Computed values

We ran HSE12s on monoclinic Pb4Sr2Te3Se3 (C2/m) (remark: doubtful: it includes the strain energy of another functional's geometry) and found that its mixing enthalpy with respect to Immm SrPb2Te3 and Immm SrPb2Se3 is 19.97 meV/atom.
We ran DFT (LDA) on orthorhombic Pb2SrTe2Se (Immm) (remark: doubtful: it includes the strain energy of another functional's geometry) and found that its mixing enthalpy with respect to Immm SrPb2Te3 and Immm SrPb2Se3 is 13.02 meV/atom.